Calculated properties

Crystal & System & Functional & Remark & Result \\
\hline
monolayer of MoS$_2$ with S replaced by F at 1.4 per nm² & recoil ejection of F from the surface, outward normal impulse on the fluorine atom, bound to the surface via 3 molybdenum neighbors and recessed 0.27 Å from the highest atom, 1.40 nm² simulation cell at 0 K & r2SCAN molecular dynamics & not checked against measurements & outward kinetic energy of the emitted fluorine atom far from the surface, estimated for a recoil of 6.652 eV 1.88 eV \\
monolayer GaS on a polar monolayer of CuBiP2S6 & √3×√3 on 1×1 cells, rotated by 30°, the polar layer strained to fit, the polar layer's dipole away from GaS, which lies on its side without the Cu & optB86b-vdW & not checked against measurements & vacuum-aligned VBM (upper-side vacuum) -6.230 eV; CB edge position vs. top vacuum level -4.251 eV \\
free-standing Hf$_{0.5}$Zr$_{0.5}$O$_2$ slab (parent phase: monoclinic P21/c, orientation: ($\bar{1}$11), cation layers: 6) & alternating planes of hafnium and zirconium, uptake of 2 H$_2$O per 44 Å² cell on each face & PBEsol on r2SCAN+rVV10 geometries & the same calculation in r2SCAN+rVV10 missed its lab check & surface energy (mean of both faces, relative to the crystal and free H2O at 0 K) 0.17 J m⁻²; average adsorption energy E$_{ads}$ per H$_2$O molecule, referenced to the clean slab (negative if favourable) -1.315 eV \\
dissociation of adsorbed Mo(NH$_3$)I$_3$ into adsorbed Mo(NH$_2$)I$_3$ and H on Mo/N-terminated β-Mo$_2$N(001) & - & r2SCAN+rVV10//rev-vdW-DF2 & this method puts whole depositions too far uphill; may include the slab's own magnetism; close to its periodic image, so may depend on the cell's size; the program warned about an electronic state & ΔE$_{rxn}$ (species adsorbed separately) -1.21 eV \\
CH$_2$CHCH_ads → CHCHCH_ads + H_ads on aluminum-terminated NiAl(100) & - & harmonic transition-state theory on optB88-vdW//rev-vdW-DF2 & the same calculation in rev-vdW-DF2 missed its lab check on barriers & decadic logarithm of the forward rate coefficient in s⁻¹ at 200 °C 5.5; decadic logarithm of the forward rate coefficient in s⁻¹ at 300 °C 6.9; decadic logarithm of the forward rate coefficient in s⁻¹ at 400 °C 7.9; log10 of the reverse rate constant in s⁻¹ at 300 °C, per site at unit coverages -0.4 \\
reaction Rh(C2H4)2(acac)* → Rh(C2H4)(acac)* + C2H4* on Rh(211) precovered with 11.2 B per nm² & 1.78 nm² cell, acac: acetylacetonate & rev-vdW-DF2 & this method missed its lab check on clean surfaces' barriers; DFT didn't follow the whole path & energy barrier for the surface reaction from the adsorbed initial state 0.11 eV; TS energy vs. gas-phase reactant -2.63 eV \\
α-cristobalite SiO$_2$(101) surface with 4.9 single silanol groups per nm² & band of the Si-O stretch of OH bonded to Si and Sn (one mode per cell) at the reacting site before the step Sn-O-H* + HfCl4 → Sn-O-HfCl3* + HCl (earlier: SnCl4 binds at O-H and loses Cl as HCl, then H2O replaces the grafted group's Cl with OH, releasing HCl (three times)), slab model with a cell area of 1.6 nm² & DFT (PBEsol) & not checked against measurements & surface-normal component of the infrared intensity per cell 38 km/mol \\
the transition state of the gas-phase ligand exchange B(CH3)3 + SiCl(CH3)3 → BCl(CH3)2 + Si(CH3)4 & singlet path & ωB97X-D3(BJ) & - & length of the forming Si–C bond 2.27 Å; Mayer bond index for the forming Si-C bond 0.38 \\